{"compound": "BiCuS2", "space_group": "Pnma", "method": "HSE", "calculated E_gap [eV]": 1.32, "experimental value": "band gap 1.65 eV (approximate value)"}
{"compound": "RbSrBi", "space_group": "#129", "method": "GGA-PBE", "net magnetic moment μ [μB per atom]": 0.00}